Simulation summary

Calculations on an InP(110) (F-43m)/CuInSe2(110) (I-42d) stack with HSE06 (remark: this method missed its lab check) yield a conduction-band offset (InP minus CuInSe2) of 0.42 eV.
With r2SCAN+rVV10, we obtain for Al(001) deposited on rock salt-type ZrC(001) (remark: this method failed its lab check) a separation work of 2.21 J/m^2, a work of adhesion (capped at twice the metal surface energy) of 2.21 J/m^2 and a wetting angle of 32 degrees.
With HSE06, we obtain for Sb substituting for Si at the NiSi(101)/Si(111) interface (1.95 × 10¹⁴ atoms per square centimeter) (remark: an idealized interface; the same calculation in r2SCAN failed its lab check) a segregation energy relative to bulk silicon of -1.04 eV, a dopant energy at the interface relative to that in bulk NiSi of -1.10 eV, a relative solute energy in bulk NiSi (solute in bulk Si taken as zero) of 0.07 eV and a ΔΦ_Bn (doped − undoped) of 0.07 eV.
Calculations on P21/c La2Si2O7(011) on Pm-3m TlCl(100) with r2SCAN+rVV10 yield an ideal work of separation (W_sep) of 0.98 J/m^2, a shortest nearest-neighbor distance across the interface of 2.55 Å and an interface dipole potential step ΔV of -0.98 eV.
With a dielectric-dependent hybrid + spin-orbit coupling, we obtain for the AgNbO3/YInO3 heterojunction (substrate: YInO3(001)) a valence-band offset (AgNbO3 minus YInO3) of 0.687 eV, a calculated E_g(AgNbO3) of 2.229 eV and a calculated E_g(YInO3) of 4.797 eV.
With r²SCAN, we obtain for Yb3Si5 on GaAs(110) an interface energy of 0.08 J/m^2.
With r2SCAN+rVV10, we obtain for SiC(111)B (F-43m)/MoTe2(0001) (P63/mmc) an ideal work of separation (W_sep) of 0.69 J/m^2, a shortest nearest-neighbor distance across the interface of 2.64 Å and an interface dipole potential step ΔV of 0.66 eV.
With r²SCAN, we obtain for the 4H-SiC(000-1)/HfN interface an interface energy of 0.65 J/m^2.
Calculations on a ZnSnP2(100) (I-42d)/MgSiAs2(001) (I-42d) stack, fit 3 with r2SCAN+rVV10 with HSE06 band edges (remark: not checked against measurements) yield a valence-band offset (ZnSnP2 minus MgSiAs2) of 0.09 eV and a conduction-band offset (ZnSnP2 minus MgSiAs2) of 0.05 eV.
With r2SCAN+rVV10, we obtain for F-43m InP(110) on I-42d CuAlTe2(110) (remark: this method missed its lab check) a conduction-band offset (InP minus CuAlTe2) of -1.20 eV.
Calculations on Re(0001) on NiSi2(110) (fluorite structure) with r2SCAN+rVV10 yield an interfacial separation of 2.06 Å.
With r2SCAN+rVV10 with HSE06 band edges, we obtain for monolayer HfSe2 on TiN(110) (remark: this method failed a lab check: a barrier's change between two contacts, against spectra) a Schottky barrier Φ_n of 0.147 eV and a Schottky barrier Φ_p of 0.989 eV.